Simulation summary

Formula; Case; Functional; Remark; Result
F dopant at the O site of amorphous In-Zn-O with cation ratio In:Zn = 5:1; site: O, original coordination: 3 In (2.04, 2.11, 2.15 Å), Fermi level: CBM, reference states: ½F2 and ½O2; DD-PBE0; "a learned potential made the glass; not checked against measurements; one site in one model"; formation energy (charge +1) -1.47 eV
gaseous SnCl(py); name: chloro(pyridine)tin; ωB97M-V//ωB97X-D3(BJ); "not checked against measurements; a ground state's spin is unsure; spin-contaminated"; adiabatic electron affinity 0.85 eV
gas-phase dissociative ionization e⁻ + Ru(OMe)2 → Ru(OMe)⁺ + OCH3 + 2 e⁻; -; CCSD(T)//ωB97X-D3(BJ); not checked against measurements; thermochemical threshold energy at 0 K 10.88 eV
H on Br-saturated Si(100)-2×1 (one Br per dimer atom); areal density of adsorbates: 0.85 nm⁻²; r2SCAN+rVV10; "not checked against measurements; a bond of the surface opens"; "adsorption energy (negative if bound) -1.24 eV; adsorption energy (against half a free H2 molecule) 1.09 eV"